Calculated properties

According to r2SCAN with semicore states, an O atom (bonded to 1 In and 2 Ga at 1.83 to 2.11 Å) in reduced-density amorphous InGaZnO4 (ρ = 5.53 g cm⁻³) (pristine, quenched model 5) (remark: such values missed their lab check; a learned potential made the glass) has a NQCC C_Q for ¹⁷O of 5.76 MHz.